[r2SCAN+rVV10] thallium hafnium bromide in Fm3̄m, no. 225: theoretical band gap = 3.33 eV
[DFT-r2SCAN] Gd₂Co₂GeC in Immm, no. 71: theoretical band gap = 0.00 eV
[DFT-HSE06] KSiF₅·H₂O in Cmme, no. 67: theoretical band gap = 9.22 eV
[DFT-r2SCAN] Pb₃C₁₂ClF₅ in P1, no. 1: theoretical band gap = 0.18 eV
[DFT-HSE06] calcium cyanamide in I4/mcm, no. 140: theoretical band gap = 4.06 eV
[DFT-HSE06] BaCuVSe₄ in P4/n, no. 85: theoretical band gap = 1.41 eV
[DFT-PBE] LaTaO₃(TeO₃) in C2/m, no. 12, nonmagnetic calculation: theoretical band gap = 2.59 eV
[DFT-HSE06] ordered Mg₀.₇₅Zn₀.₂₅S in P4̄3m, no. 215: theoretical band gap = 4.08 eV
[r2SCAN+rVV10] CsCrCl3 in C2/c: theoretical band gap = 1.08 eV
[G0W0 with spin-orbit coupling] PbLaO2Cl in Cmcm: theoretical band gap = 4.48 eV
[DFT-r2SCAN] NaRhSe2 in R-3m: theoretical band gap = 0.89 eV
[r2SCANh] CsAs3O4Cl2 in P1: theoretical band gap = 4.16 eV
[DD-r2SCANH] beryllium oxide in Pm3̄n, no. 223: theoretical band gap = 9.23 eV; vs experimental value: BeO (P63mc): band gap = 10.59 eV (ground-state structure, not zinc-blende)
[DFT-HSE06] KTlSe₂ in I4/mcm, no. 140: theoretical band gap = 1.91 eV
[DFT-PBE] Nb₇Ga in Im3̄m, no. 229: theoretical band gap = 0.00 eV
[G0W0 with spin-orbit coupling] PbHg₂CdF₆ in P4/nmm, no. 129: theoretical band gap = 4.01 eV